Simulation summary

Q: What does PBEsol give for a neutral Ga interstitial in In3GaN4 in P3m1 (32-atom cell, from the pure elements) (remark: doubtful: it includes the strain energy of another functional's geometry)?
A: The formation energy is 4.03 eV.

Q: What does PBE give for ordered In0.4Ga0.6As in #44?
A: The lattice constant a is 4.189 Å, the lattice constant b is 20.94 Å, the lattice constant c is 5.940 Å, the density is 5.184 g/cm³, the mean distance to the nearest neighbour is 2.533 Å and the shortest distance between two atoms is 2.503 Å.

Task: estimate the PBE+D3(BJ) result for Cd substituting for In (Cd_In) in indium(III) antimonide (site fraction 1/16) (remark: doubtful: it includes the strain energy of another functional's geometry).
Answer: substitution energy 0.60 eV

Task: estimate the HSE06@PBE result for corundum-type indium(III) oxide in #167.
Answer: calculated smallest direct gap 2.404 eV
In experiments on In2O3 (Ia-3), the optical gap is 3.7 eV.